compound & symmetry & system & method & result \\
\hline
tetragonal Ga$_3$AlAs$_4$ & I-42m & - & r2SCAN & volume 22.8 Å³/atom \\
LaFe3O6 & Pna21 & - & r²SCAN+U+rVV10 & volume 12.2 Å³/atom \\
Co2IrBi & P2_1/m, monoclinic & no spin & r²SCAN+rVV10 & energy of formation 0.48 eV/atom \\
orthorhombic AgCu$_2$AsS$_4$(010) surface & Pmn2$_1$ & - & r2SCAN & ionization energy 5.42 eV \\